Calculated properties

the (100) MgAl2Te4 surface (I-4) (against: water) was studied in band alignment (HSE06, as a correction to r²SCAN+rVV10) (remark: about 0.4 eV less on a face of like energy), where its OER driving force of photogenerated holes at pH 7 from HSE06 equals 1.44 eV.
Within band alignment (HSE06, as a correction to r²SCAN+rVV10), the (0001) surface of WSeS (P-3m1) (remark: about 0.7 eV less on a face of like energy) is found to have an OER driving force of photogenerated holes at pH 7 from HSE06 of 0.13 eV.
Within band alignment (HSE06, as a correction to r²SCAN+rVV10), the (101) surface of Li2ZnSiSe4 (I-42m) (against: water) (remark: about 1.9 eV less on a face of like energy) is found to have an OER driving force of photogenerated holes at pH 7 from HSE06 of 1.15 eV.